Calculated properties

1. Co3AsO7 (R3m): PBE+U heat of formation -1.35 eV/atom
2. HfN (P6_3mc): DFT-PBEsol heat of formation -1.44 eV/atom [experiment: HfN (Fm-3m): formation enthalpy -368.84 kJ/mol (298 K)]
3. Bi4PO4Br (C2/m): PBE+D3 heat of formation -0.77 eV/atom
4. MnFePd3Ni3 (Amm2): DFT-r2SCAN (remark: doubtful: it includes the strain energy of another functional's geometry) heat of formation -0.18 eV/atom
5. TaSi4C5 (R3m): PET-OMat-S (machine-learned potential) heat of formation -0.11 eV/atom
6. TaPI (P-6m2): SevenNet-l3i5 (machine-learned potential) (remark: doubtful: it includes the strain energy of another functional's geometry) heat of formation -0.23 eV/atom
7. Pt7GeSi (P3m1): DFT-PBE heat of formation -0.24 eV/atom
8. NaLiB2F8 (Amm2): DFT-PBE (remark: doubtful: it includes the strain energy of another functional's geometry) heat of formation -3.09 eV/atom
9. TiNiAl2 (Pmn2_1): MS2 (remark: doubtful: it includes the strain energy of another functional's geometry) heat of formation -0.41 eV/atom
10. MoReS2Se2 (Cm): PBE+D3(BJ) heat of formation -0.57 eV/atom
11. NdV2Fe10 (Immm): DFT-PBE heat of formation -0.03 eV/atom
12. CdSnO2 (P4mm): DFT-r2SCAN (remark: doubtful: it includes the strain energy of another functional's geometry) heat of formation -1.14 eV/atom
13. VHfCN (R3m): DFT-PBE heat of formation -1.03 eV/atom
14. TiTaAg2 (P2/m): r²SCAN+rVV10 heat of formation 0.27 eV/atom
15. LiLaHfTiO6 (F-43m): DFT-PBE heat of formation -3.04 eV/atom
16. RuCoPtCu (P4mm): DFT-PBEsol heat of formation 0.07 eV/atom